Computed values

- CsF6In2K (R3): GGA-PBEsol calculated E_gap 2.89 eV
- Ca4Pd2N (I4/mmm), (100) surface, 7.0 Å film: GGA-PBEsol (remark: doubtful: the k-mesh, or the interpolation on it, may be too coarse) DOS near EF (about ±0.2 eV) 0.360 states/eV per atom
- Hf5In2 (C2/m), (100) slab, 18.9 Å slab: MACE-MPA-0 (machine-learned potential) surface formation energy 1.68 J/m²
- IrCo (R3m), Ru substituting for Co (site 4 of 4), 25% Ru: r2SCAN meta-GGA (remark: not the ground state) lattice parameter a 2.666 angstrom, unit cell dimension c 50.93 angstrom, mean dopant–neighbour distance over the 12 closest atoms 2.676 angstrom, change in cell volume per atom 1.683 %
- Cu2O4Zn (R3m), neutral Cu-site vacancy (6-fold site), pure-element reservoirs, 28-atom supercell: r2SCAN meta-GGA E_f 4.43 eV
- C2Cr2MoZr (P4mm): OFR2 calculated E_gap 0.00 eV
- K2IrF6 (potassium hexafluoroiridate(IV)) (P-3m1): GGA-PBEsol DOS near EF (about ±0.4 eV) 0.566 states/eV per atom, near-EF spin polarization -59.11 %, maximum spin magnetic moment on a single atom 0.550 μ_B
- Ga2Y3Zn, (110)-oriented slab, t ≈ 10 Å, outermost Ga atoms replaced with In: r2SCAN meta-GGA DOS near EF (about ±0.2 eV) 0.630 states/eV per atom
- Fe2RhTi, (110)-oriented slab, ~8 Å thick: r2SCAN meta-GGA (remark: doubtful) DOS near EF (about ±0.2 eV) 0.684 states/eV per atom, near-EF spin polarization -25.34 %, maximum spin magnetic moment on a single atom 3.120 μ_B
- Ba3O6Tc (C2/m): BEEF-vdW calculated E_gap 0.00 eV
- AlAs2Ga3Sb2 (Pm): GW (G0W0 from r2SCAN) calculated max. energy gap near EF 0.497 eV, calculated ε(lowest unoccupied) − ε(highest occupied) 0.497 eV
- CoIr8 (I4/mmm): MACE-MPA-0 (machine-learned potential) second-order elastic constant C44 247.6 GPa, Poisson's ratio from the Hill-averaged bulk and shear moduli 0.270, longitudinal wave speed cL in a polycrystal 5.721 km s⁻¹, transverse sound velocity vt of the polycrystalline aggregate 3.213 km s⁻¹, Debye temperature from elastic constants 440.6 K